r²SCAN run on OSc2 (Fd-3m, no. 227) finished: ρ = 3.78 g/cm3, total DOS at the Fermi energy = 0.557 per eV per atom
r2SCAN+rVV10 run on AgMgNaPdSb2 (Pmm2, no. 25) finished: ρ = 6.31 g/cm3, signed distance to the hull of all other phases (positive above) = 110 meV/atom, cohesive energy (E_coh) = 3.06 eV atom⁻¹, total DOS at the Fermi energy = 0.41 per eV per atom
r²SCAN run on O6ScTa3 (R-3, no. 148) finished: ρ = 8.38 g/cm3, signed distance to the hull of all other phases (positive above) = 69 meV/atom, cohesive energy (E_coh) = 7.36 eV atom⁻¹, total DOS at the Fermi energy = 0.13 per eV per atom
r2SCAN+U run on NiGe(BO3)2 (R-3) finished: ρ = 4.82 g/cm3, signed distance to the hull of all other phases (positive above) = -12 meV/atom
r²SCAN run on BiTiW8 (I4/mmm, no. 139), no spin finished: ρ = 16.09 g/cm3, cohesive energy (E_coh) = 7.08 eV atom⁻¹, total DOS at the Fermi energy = 0.581 per eV per atom
r2SCAN+U run on BaFe2O4 (Cmc2_1, no. 36) finished: ρ = 4.77 g/cm3, signed distance to the hull of all other phases (positive above) = -24 meV/atom; vs experiment: density 4.806 g/cm³ (orthorhombic, X-ray density, XRD Rietveld refinement)
r²SCAN run on Co3N4Ru (P-43m, no. 215) finished: ρ = 6.83 g/cm3, signed distance to the hull of all other phases (positive above) = 118 meV/atom, cohesive energy (E_coh) = 4.84 eV atom⁻¹, total DOS at the Fermi energy = 0.47 per eV per atom
r2SCAN+rVV10 run on Ga8Ge15Sr4 (I-42m, no. 121) finished: ρ = 5.57 g/cm3, signed distance to the hull of all other phases (positive above) = -5 meV/atom, cohesive energy (E_coh) = 3.78 eV atom⁻¹; vs experiment: Ga8Ge15Sr4 (type-I clathrate, Pm-3n): density 5.36 g/cm³
r2SCAN+U run on Mn3O8Ti (P-1, no. 2) finished: ρ = 4.68 g/cm3, signed distance to the hull of all other phases (positive above) = 14 meV/atom
r2SCAN+rVV10 run on B10C10Cu4I5LiN10 (Pm, no. 6) finished: ρ = 3.56 g/cm3, signed distance to the hull of all other phases (positive above) = 32 meV/atom, cohesive energy (E_coh) = 6.12 eV atom⁻¹
r²SCAN run on antifluorite Li2Te finished: ρ = 3.40 g/cm3, signed distance to the hull of all other phases (positive above) = -254 meV/atom, cohesive energy (E_coh) = 3.00 eV atom⁻¹; vs experiment: density 3.39 g/cm³ (fluorite, X-ray), cohesive energy 2.97 eV per atom (heats of formation)
r²SCAN run on ErHg4Zr3 (Im-3m, no. 229) finished: ρ = 11.64 g/cm3, total DOS at the Fermi energy = 0.554 per eV per atom